1. monoclinic HfO2 (space group P21/c, No. 14), vacancy-Ti pair (v_O–Ti_Hf), charge 0, spin 1, on the O site with 3 Hf at a mean 2.08 Å, about C1 symmetry, nucleus: Hf with 7 O at 2.05 to 2.25 Å, 6.19 Å from the atom with the most spin: HSE06 (remark: hardly checked against measurements for such a metal; the isotropic part lacks core polarization) Hf-177 isotropic HFCC 5.10 MHz, ¹⁷⁷Hf anisotropic hyperfine parameter b (A∥ = a + 2b) 0.22 MHz